{"formula": "organosilicate glass (SiCOH) with 25% of its bridges as Si-CH₂-Si (Si₃₂C₁₆O₄₈H₃₂ model)", "case": "one NH3 molecule, at one cell's lowest site, centred 2.08 Å from the nearest atom of the undisturbed glass, closest contact H to H 2.28 Å, at rest", "xc": "r2SCAN+rVV10", "remark": "the glass is a bond-switching model", "harmonic vibrational frequency of the guest's highest mode with the glass atoms frozen [cm-1]": 3550, "2nd largest harmonic wavenumber of the guest species with the host immobilized [cm-1]": 3540, "3rd highest harmonic frequency of the guest (host atoms fixed) [cm-1]": 3430, "rigid-host harmonic frequency ω of guest mode 4 (in descending order of frequency) [cm-1]": 1660, "rigid-host harmonic frequency ω of guest mode 5 (in descending order of frequency) [cm-1]": 1640, "rigid-host harmonic frequency ω of guest mode 6 (in descending order of frequency) [cm-1]": 1120}
{"formula": "non-crystalline SiOCN with 11 atom % H (represented by Si₄₀O₄₀N₁₈C₁₀H₁₄)", "case": "one CO molecule, at one cell's bottleneck, in a ring of 8 Si, 1 C, 2 N and 5 O atoms, centred 2.18 Å from the nearest atom of the undisturbed glass, closest contact C to H 2.36 Å, at the transition state", "xc": "r2SCAN+rVV10", "remark": "the glass is a bond-switching model; for the intact gas, which may also react with the glass", "harmonic vibrational frequency of the guest's highest mode with the glass atoms frozen [cm-1]": 2160, "2nd largest harmonic wavenumber of the guest species with the host immobilized [cm-1]": 250, "3rd highest harmonic frequency of the guest (host atoms fixed) [cm-1]": 200, "rigid-host harmonic frequency ω of guest mode 4 (in descending order of frequency) [cm-1]": 190, "rigid-host harmonic frequency ω of guest mode 5 (in descending order of frequency) [cm-1]": 170}
{"formula": "hydrogenated amorphous carbon (a-C:H) with 36% H (modelled as C96H54)", "case": "one NH3 molecule, at one cell's lowest site, centred 2.67 Å from the nearest atom of the undisturbed glass, closest contact H to H 2.36 Å, at rest", "xc": "r2SCAN+rVV10", "remark": "the glass is a bond-switching model; for the intact gas, which may also react with the glass", "harmonic vibrational frequency of the guest's highest mode with the glass atoms frozen [cm-1]": 3540, "2nd largest harmonic wavenumber of the guest species with the host immobilized [cm-1]": 3540, "3rd highest harmonic frequency of the guest (host atoms fixed) [cm-1]": 3410, "rigid-host harmonic frequency ω of guest mode 4 (in descending order of frequency) [cm-1]": 1630, "rigid-host harmonic frequency ω of guest mode 5 (in descending order of frequency) [cm-1]": 1630, "rigid-host harmonic frequency ω of guest mode 6 (in descending order of frequency) [cm-1]": 1020}
{"formula": "hydrogenated amorphous silicon carbide (SiC:H) with 42% H (modelled as Si40C44H60)", "case": "one NH3 molecule, at one cell's lowest site, centred 2.42 Å from the nearest atom of the undisturbed glass, closest contact H to H 1.77 Å, at rest", "xc": "r2SCAN+rVV10", "remark": "the glass is a bond-switching model", "harmonic vibrational frequency of the guest's highest mode with the glass atoms frozen [cm-1]": 3550, "2nd largest harmonic wavenumber of the guest species with the host immobilized [cm-1]": 3530, "3rd highest harmonic frequency of the guest (host atoms fixed) [cm-1]": 3420, "rigid-host harmonic frequency ω of guest mode 4 (in descending order of frequency) [cm-1]": 1630, "rigid-host harmonic frequency ω of guest mode 5 (in descending order of frequency) [cm-1]": 1630, "rigid-host harmonic frequency ω of guest mode 6 (in descending order of frequency) [cm-1]": 1050}
{"formula": "non-crystalline SiBCN with 8 atom % H (represented by Si₂₈B₂₄N₅₄C₈H₁₀)", "case": "one He atom, at one cell's bottleneck, in a ring of 5 Si, 2 B and 7 N atoms, centred 1.64 Å from the nearest atom of the undisturbed glass, closest contact He to H 1.75 Å, at the transition state", "xc": "r2SCAN+rVV10", "remark": "the glass is a bond-switching model", "harmonic vibrational frequency of the guest's highest mode with the glass atoms frozen [cm-1]": 450, "2nd largest harmonic wavenumber of the guest species with the host immobilized [cm-1]": 300}
{"formula": "a-SiN:H with 20 at.% H (Si₄₄N₆₂H₂₆ model)", "case": "one NH3 molecule, at one cell's bottleneck, in a ring of 6 Si and 6 N atoms, centred 2.03 Å from the nearest atom of the undisturbed glass, closest contact H to N 1.49 Å, at the transition state", "xc": "r2SCAN+rVV10", "remark": "the glass is a bond-switching model; for the intact gas, which may also react with the glass; a lower path may be missing", "rigid-host harmonic frequency ω of guest mode 7 (in descending order of frequency) [cm-1]": 820, "rigid-host harmonic frequency ω of guest mode 8 (in descending order of frequency) [cm-1]": 730, "rigid-host harmonic frequency ω of guest mode 9 (in descending order of frequency) [cm-1]": 650, "rigid-host harmonic frequency ω of guest mode 10 (in descending order of frequency) [cm-1]": 500, "rigid-host harmonic frequency ω of guest mode 11 (in descending order of frequency) [cm-1]": 370}
{"formula": "organosilica glass (SiCOH) with Si:CH3 = 3:2 (model composition Si₂₇C₁₈O₄₅H₅₄)", "case": "one HCl molecule, at one cell's bottleneck, centred 1.82 Å from the nearest atom of the undisturbed glass, closest contact H to H 2.24 Å, at the transition state", "xc": "r2SCAN+rVV10", "remark": "the glass is a bond-switching model; a lower path may be missing", "harmonic vibrational frequency of the guest's highest mode with the glass atoms frozen [cm-1]": 2880, "2nd largest harmonic wavenumber of the guest species with the host immobilized [cm-1]": 440, "3rd highest harmonic frequency of the guest (host atoms fixed) [cm-1]": 120, "rigid-host harmonic frequency ω of guest mode 4 (in descending order of frequency) [cm-1]": 110, "rigid-host harmonic frequency ω of guest mode 5 (in descending order of frequency) [cm-1]": 100}
{"formula": "SiO₂ (amorphous)", "case": "one NH3 molecule, at one cell's bottleneck, in a ring of 9 Si and 9 O atoms, centred 2.17 Å from the nearest atom of the undisturbed glass, closest contact H to O 2.05 Å, at the transition state", "xc": "r2SCAN+rVV10", "remark": "a learned potential made the glass", "harmonic vibrational frequency of the guest's highest mode with the glass atoms frozen [cm-1]": 3580, "2nd largest harmonic wavenumber of the guest species with the host immobilized [cm-1]": 3550, "3rd highest harmonic frequency of the guest (host atoms fixed) [cm-1]": 3450, "rigid-host harmonic frequency ω of guest mode 4 (in descending order of frequency) [cm-1]": 1650, "rigid-host harmonic frequency ω of guest mode 5 (in descending order of frequency) [cm-1]": 1630, "rigid-host harmonic frequency ω of guest mode 6 (in descending order of frequency) [cm-1]": 1190}
{"formula": "amorphous Ta2O5", "case": "one H2 molecule, at one cell's bottleneck, in a ring of 6 Ta and 6 O atoms, centred 1.74 Å from the nearest atom of the undisturbed glass, closest contact H to O 2.11 Å, at the transition state", "xc": "r2SCAN+rVV10", "remark": "a learned potential made the glass; bonds of the glass change", "harmonic vibrational frequency of the guest's highest mode with the glass atoms frozen [cm-1]": 4460, "2nd largest harmonic wavenumber of the guest species with the host immobilized [cm-1]": 790, "3rd highest harmonic frequency of the guest (host atoms fixed) [cm-1]": 760, "rigid-host harmonic frequency ω of guest mode 4 (in descending order of frequency) [cm-1]": 480, "rigid-host harmonic frequency ω of guest mode 5 (in descending order of frequency) [cm-1]": 250}
{"formula": "hydrogenated amorphous SiCN with 39 atomic percent hydrogen (simulated as Si₃₆N₂₂C₂₈H₅₄)", "case": "one NH3 molecule, at one cell's bottleneck, in a ring of 13 Si, 10 C and 3 N atoms, centred 1.84 Å from the nearest atom of the undisturbed glass, closest contact H to H 2.01 Å, at the transition state", "xc": "r2SCAN+rVV10", "remark": "the glass is a bond-switching model", "rigid-host harmonic frequency ω of guest mode 7 (in descending order of frequency) [cm-1]": 400, "rigid-host harmonic frequency ω of guest mode 8 (in descending order of frequency) [cm-1]": 290, "rigid-host harmonic frequency ω of guest mode 9 (in descending order of frequency) [cm-1]": 220, "rigid-host harmonic frequency ω of guest mode 10 (in descending order of frequency) [cm-1]": 210, "rigid-host harmonic frequency ω of guest mode 11 (in descending order of frequency) [cm-1]": 160}
{"formula": "amorphous Si₄₄O₆₆ (SiOₓ, x = 1.5)", "case": "one H2O molecule, at one cell's lowest site, centred 2.77 Å from the nearest atom of the undisturbed glass, closest contact H to O 1.92 Å, at rest", "xc": "r2SCAN+rVV10", "remark": "the glass is a bond-switching model", "rigid-host harmonic frequency ω of guest mode 7 (in descending order of frequency) [cm-1]": 190, "rigid-host harmonic frequency ω of guest mode 8 (in descending order of frequency) [cm-1]": 120, "rigid-host harmonic frequency ω of guest mode 9 (in descending order of frequency) [cm-1]": 80}
{"formula": "Si₂₈B₆P₄O₇₅ glass (a borophosphosilicate with Si, B and P in the atomic proportions 14:3:2)", "case": "one He atom, at one cell's bottleneck, in a ring of 5 Si, 3 B, 1 P and 9 O atoms, centred 1.91 Å from the nearest atom of the undisturbed glass, closest contact He to B 2.22 Å, at the transition state", "xc": "r2SCAN+rVV10", "remark": "the glass is a bond-switching model", "harmonic vibrational frequency of the guest's highest mode with the glass atoms frozen [cm-1]": 480, "2nd largest harmonic wavenumber of the guest species with the host immobilized [cm-1]": 270}
{"formula": "amorphous silicon oxyfluoride (SiOF) whose F atomic fraction is 7% (represented by Si₃₆F₈O₆₈)", "case": "one triplet O2 molecule, at one cell's bottleneck, in a ring of 9 Si and 9 O atoms, centred 1.72 Å from the nearest atom of the undisturbed glass, closest contact O to F 2.45 Å, at the transition state", "xc": "r2SCAN+rVV10", "remark": "the glass is a bond-switching model; the search can miss sites where the gas takes an electron or reacts", "harmonic vibrational frequency of the guest's highest mode with the glass atoms frozen [cm-1]": 1620, "2nd largest harmonic wavenumber of the guest species with the host immobilized [cm-1]": 270, "3rd highest harmonic frequency of the guest (host atoms fixed) [cm-1]": 240, "rigid-host harmonic frequency ω of guest mode 4 (in descending order of frequency) [cm-1]": 140, "rigid-host harmonic frequency ω of guest mode 5 (in descending order of frequency) [cm-1]": 80}
{"formula": "phosphosilicate glass with one P to eight Si (modelled as Si32P4O74)", "case": "one Ar atom, at one cell's bottleneck, in a ring of 7 Si, 2 P and 9 O atoms, centred 1.83 Å from the nearest atom of the undisturbed glass, closest contact Ar to O 2.58 Å, at the transition state", "xc": "r2SCAN+rVV10", "remark": "the glass is a bond-switching model", "harmonic vibrational frequency of the guest's highest mode with the glass atoms frozen [cm-1]": 260, "2nd largest harmonic wavenumber of the guest species with the host immobilized [cm-1]": 150}
{"formula": "a-BN (sp²)", "case": "one Ne atom, at one cell's lowest site, centred 3.02 Å from the nearest atom of the undisturbed glass, closest contact Ne to B 3.03 Å, at rest", "xc": "r2SCAN+rVV10", "remark": "the glass is a bond-switching model", "harmonic vibrational frequency of the guest's highest mode with the glass atoms frozen [cm-1]": 90, "2nd largest harmonic wavenumber of the guest species with the host immobilized [cm-1]": 50, "3rd highest harmonic frequency of the guest (host atoms fixed) [cm-1]": 30}
{"formula": "HfAl₂O₅ (amorphous)", "case": "one He atom, at one cell's bottleneck, in a ring of 2 Al, 2 Hf and 4 O atoms, centred 1.59 Å from the nearest atom of the undisturbed glass, closest contact He to O 1.99 Å, at the transition state", "xc": "r2SCAN+rVV10", "remark": "a learned potential made the glass", "harmonic vibrational frequency of the guest's highest mode with the glass atoms frozen [cm-1]": 900, "2nd largest harmonic wavenumber of the guest species with the host immobilized [cm-1]": 320}
{"formula": "organosilicate glass (SiCOH) with one methyl group to three Si (modelled as Si30C10O55H30)", "case": "one Ne atom, at one cell's lowest site, centred 2.84 Å from the nearest atom of the undisturbed glass, closest contact Ne to H 2.84 Å, at rest", "xc": "r2SCAN+rVV10", "remark": "the glass is a bond-switching model", "harmonic vibrational frequency of the guest's highest mode with the glass atoms frozen [cm-1]": 60, "2nd largest harmonic wavenumber of the guest species with the host immobilized [cm-1]": 50, "3rd highest harmonic frequency of the guest (host atoms fixed) [cm-1]": 30}
{"formula": "Si₄O₅N₂ (amorphous)", "case": "one Xe atom, at one cell's lowest site, centred 2.12 Å from the nearest atom of the undisturbed glass, closest contact Xe to O 3.06 Å, at rest", "xc": "r2SCAN+rVV10", "remark": "a learned potential made the glass; bonds of the glass change", "harmonic vibrational frequency of the guest's highest mode with the glass atoms frozen [cm-1]": 100, "2nd largest harmonic wavenumber of the guest species with the host immobilized [cm-1]": 60, "3rd highest harmonic frequency of the guest (host atoms fixed) [cm-1]": 40}
{"formula": "organosilicate glass (SiCOH) with one methyl group to each Si (modelled as Si22C22O33H66)", "case": "one H2 molecule, at one cell's lowest site, centred 2.37 Å from the nearest atom of the undisturbed glass, closest contact H to H 2.50 Å, at rest", "xc": "r2SCAN+rVV10", "remark": "the glass is a bond-switching model", "harmonic vibrational frequency of the guest's highest mode with the glass atoms frozen [cm-1]": 4370, "2nd largest harmonic wavenumber of the guest species with the host immobilized [cm-1]": 270, "3rd highest harmonic frequency of the guest (host atoms fixed) [cm-1]": 240, "rigid-host harmonic frequency ω of guest mode 4 (in descending order of frequency) [cm-1]": 190, "rigid-host harmonic frequency ω of guest mode 5 (in descending order of frequency) [cm-1]": 140}
{"formula": "hydrogenated amorphous SiCN with 21 atomic percent hydrogen (simulated as Si₄₆N₃₂C₂₆H₂₈)", "case": "one HCl molecule, at one cell's lowest site, centred 2.45 Å from the nearest atom of the undisturbed glass, closest contact H to N 1.73 Å, at rest", "xc": "r2SCAN+rVV10", "remark": "the glass is a bond-switching model; bonds of the glass change; for the intact gas, which may also react with the glass; counted from a lower form of the glass", "harmonic vibrational frequency of the guest's highest mode with the glass atoms frozen [cm-1]": 1800, "2nd largest harmonic wavenumber of the guest species with the host immobilized [cm-1]": 810, "3rd highest harmonic frequency of the guest (host atoms fixed) [cm-1]": 750, "rigid-host harmonic frequency ω of guest mode 4 (in descending order of frequency) [cm-1]": 150, "rigid-host harmonic frequency ω of guest mode 5 (in descending order of frequency) [cm-1]": 100, "rigid-host harmonic frequency ω of guest mode 6 (in descending order of frequency) [cm-1]": 40}
{"formula": "amorphous silicon oxycarbide with 9% C and no H (modelled as Si42C10O64)", "case": "one CO2 molecule, at one cell's lowest site, centred 2.91 Å from the nearest atom of the undisturbed glass, closest contact C to O 2.93 Å, at rest", "xc": "r2SCAN+rVV10", "remark": "the glass is a bond-switching model; for the intact gas, which may also react with the glass", "harmonic vibrational frequency of the guest's highest mode with the glass atoms frozen [cm-1]": 2410, "2nd largest harmonic wavenumber of the guest species with the host immobilized [cm-1]": 1350, "3rd highest harmonic frequency of the guest (host atoms fixed) [cm-1]": 640, "rigid-host harmonic frequency ω of guest mode 4 (in descending order of frequency) [cm-1]": 640, "rigid-host harmonic frequency ω of guest mode 5 (in descending order of frequency) [cm-1]": 120, "rigid-host harmonic frequency ω of guest mode 6 (in descending order of frequency) [cm-1]": 80}
{"formula": "AlN (amorphous)", "case": "one H2 molecule, at one cell's lowest site, centred 1.98 Å from the nearest atom of the undisturbed glass, closest contact H to Al 1.95 Å, at rest", "xc": "r2SCAN+rVV10", "remark": "a learned potential made the glass; for the intact gas, which may also react with the glass", "harmonic vibrational frequency of the guest's highest mode with the glass atoms frozen [cm-1]": 4010, "2nd largest harmonic wavenumber of the guest species with the host immobilized [cm-1]": 1020, "3rd highest harmonic frequency of the guest (host atoms fixed) [cm-1]": 750, "rigid-host harmonic frequency ω of guest mode 4 (in descending order of frequency) [cm-1]": 550, "rigid-host harmonic frequency ω of guest mode 5 (in descending order of frequency) [cm-1]": 530, "rigid-host harmonic frequency ω of guest mode 6 (in descending order of frequency) [cm-1]": 350}
{"formula": "amorphous SiO2 with one OH group to six Si (modelled as Si36O75H6)", "case": "one Ar atom, at one cell's lowest site, centred 3.49 Å from the nearest atom of the undisturbed glass, closest contact Ar to O 3.49 Å, at rest", "xc": "r2SCAN+rVV10", "remark": "the glass is a bond-switching model", "harmonic vibrational frequency of the guest's highest mode with the glass atoms frozen [cm-1]": 40, "2nd largest harmonic wavenumber of the guest species with the host immobilized [cm-1]": 20}
{"formula": "MgSiO₃ (amorphous)", "case": "one H2 molecule, at one cell's bottleneck, in a ring of 1 Mg, 4 Si and 5 O atoms, centred 1.74 Å from the nearest atom of the undisturbed glass, closest contact H to O 2.10 Å, at the transition state", "xc": "r2SCAN+rVV10", "remark": "a learned potential made the glass", "harmonic vibrational frequency of the guest's highest mode with the glass atoms frozen [cm-1]": 4450, "2nd largest harmonic wavenumber of the guest species with the host immobilized [cm-1]": 1020, "3rd highest harmonic frequency of the guest (host atoms fixed) [cm-1]": 770, "rigid-host harmonic frequency ω of guest mode 4 (in descending order of frequency) [cm-1]": 680, "rigid-host harmonic frequency ω of guest mode 5 (in descending order of frequency) [cm-1]": 550}